Simulation summary

Cl-passivated Si(110), reaction P(SiH3)3(g) + Cl* → P(SiH3)2* + SiH3Cl(g) (exchange with a surface group; the two bonds swap partners) at a surface Si atom, A = 1.25 nm² per surface cell
functional: r2SCAN+rVV10
remark: includes the strain of a crowded layer
zero-point correction to the adsorption energy before reaction: 0.00 eV
zero-point correction to the reaction energy (from the separated reactants to the separated products): 0.04 eV

NH2/NH-terminated β-Si3N4(0001) (6.0 NH2 nm⁻², 6.0 NH nm⁻²), reaction N-Si(SiCl3)Cl2* + NH3 → N-Si(SiCl3)Cl(NH2)* + HCl (co-reactant's ligand exchange; following N-H* + Si2Cl6 → N-Si(SiCl3)Cl2* + HCl; the grafted Si is bonded to one NH of the surface; SiCl3 = trichlorosilyl), A = 1.50 nm² per surface cell
functional: r2SCAN+rVV10
zero-point correction to the adsorption energy before reaction: 0.15 eV
zero-point correction to the reaction energy (from the separated reactants to the separated products): -0.06 eV

α-quartz SiO2(0001) with 9.7 Q2 silanols (OH groups) per nm², etch step (*O)2SiF2 + HF(g) → (*O)SiF3 + *OH (HF breaking the Si-O back bond, with a neighbouring group of the surface as the proton's relay), surface area of 1.44 nm² per cell
functional: r2SCAN+rVV10
zero-point correction to the adsorption energy before reaction: 0.09 eV
zero-point correction to the reaction energy (from the separated reactants to the product): 0.10 eV

Co(0001) surface, no adsorbates or surface termination groups, reaction MoO2Cl2 → MoO2Cl* + Cl* (dissociative adsorption), A = 0.84 nm² per surface cell
functional: r2SCAN+rVV10
zero-point correction to the adsorption energy before reaction: -0.01 eV
zero-point correction to the reaction energy (from the separated reactants to the product): -0.01 eV

NH2/H-terminated AlN(10-10), with one NH2 per surface Al and one H per surface N, reaction N-H* + TiCl4 → N-TiCl3* + HCl (first ligand exchange), A = 0.93 nm² per surface cell
functional: r2SCAN+rVV10
zero-point correction to the adsorption energy before reaction: 0.04 eV

fluorine-terminated m-HfO2(-111) with a F surface density of 18.3 nm⁻², ligand transfer F* + TiCl4 → Cl* + TiFCl3, which hands Cl to a top Hf atom (originally bonded to 5 F and 3 O; already with 1 Cl in place of as many F), surface area of 1.31 nm² per cell
functional: r2SCAN+rVV10
remark: the starting surface has a lower form; the surface is metastable, as it has a lower form
zero-point correction to the adsorption energy before reaction: 0.04 eV

hydroxylated α-Al2O3(0001), with 15.3 bridging OH per nm², reaction O-H* + WCl5 → O-WCl4* + HCl (first ligand exchange), 1.37 nm² cell
functional: r2SCAN+rVV10
zero-point correction to the adsorption energy before reaction: -0.03 eV
zero-point correction to the reaction energy (from the separated reactants to the separated products): -0.13 eV

mixed OH- and H-terminated Ge(100)-(2×1), one of each on every dimer, OH all on one side of the dimer row, reaction O-H* + SiH2(NEt2)2 → O-SiH2(NEt2)* + HNEt2 (first ligand exchange), A = 1.28 nm² per surface cell
functional: r2SCAN+rVV10
zero-point correction to the adsorption energy before reaction: 0.03 eV
zero-point correction to the reaction energy (from the separated reactants to the separated products): 0.03 eV

diamond(111), with one H on each top C atom, reaction C-H* + Hf(NMe2)4 → C-Hf(NMe2)3* + HNMe2 (ligand exchange on a hydrogen-ended surface), A = 0.88 nm² per surface cell
functional: r2SCAN+rVV10
remark: crowded by its periodic images
zero-point correction to the adsorption energy before reaction: 0.01 eV

H-covered (0001) surface of 4H-SiC, reaction H(g) + H* → H2(g) (abstraction by a radical) at a surface Si atom, A = 0.98 nm² per surface cell
functional: r2SCAN+rVV10
zero-point correction to the adsorption energy before reaction: 0.00 eV
zero-point correction to the reaction energy (from the separated reactants to the separated products): 0.03 eV

TiN(100) surface, no adsorbates or surface termination groups, reaction HfCl4 → HfCl3* + Cl* (dissociative adsorption), A = 1.16 nm² per surface cell
functional: r2SCAN+rVV10
zero-point correction to the adsorption energy before reaction: 0.04 eV

bare β-Ga2O3(010), ligand transfer O* + SiF4 → O-SiF3* + F*, which hands F to a top Ga atom (originally bonded to 3 O), 1.37 nm² cell
functional: r2SCAN+rVV10
remark: the surface is metastable, as it has a lower form
zero-point correction to the adsorption energy before reaction: 0.04 eV
zero-point correction to the reaction energy (from the separated reactants to the product): 0.03 eV